When La2ZnBi4 (space group P-4m2) is calculated with isotropic Eliashberg theory in PBEsol, with spin-orbit coupling, the isotropic Eliashberg Tc with SOC is 0.0 K.
When Ta2Te2S (space group P21/m) is calculated with isotropic Eliashberg theory in PBEsol, with spin-orbit coupling, the isotropic Eliashberg Tc with SOC is 1.1 K.
We ran isotropic Eliashberg theory in PBEsol, with spin-orbit coupling on tetragonal WSi2 and found that its isotropic Eliashberg Tc with SOC is 0.0 K.
When Hf3Te2 (space group I4/mmm) is calculated with isotropic Eliashberg theory in PBEsol, with spin-orbit coupling, the isotropic Eliashberg Tc with SOC is 0.1 K.
When Ta3Te2 (space group I4/mmm) is calculated with isotropic Eliashberg theory in PBEsol, with spin-orbit coupling, the isotropic Eliashberg Tc with SOC is 0.6 K.